DFT results

## AuAlS2 (R-3m, no. 166)
DFT (PBEsol) results
enthalpy of formation: -0.74 eV atom⁻¹

## BaBe2PAs (I4mm)
DFT (PBEsol) results
remark: without LO-TO splitting
highest-frequency Γ mode without LO–TO splitting: 535 cm^-1

## V2MoTe6 (C2/m, no. 12)
optB86b-vdW results
remark: doubtful: it includes the strain energy of another functional's geometry
enthalpy of formation: -0.29 eV atom⁻¹

## B3PAsSb (Imm2), at 3 GPa
WC results
cell volume per atom: 13.9 Å³ per atom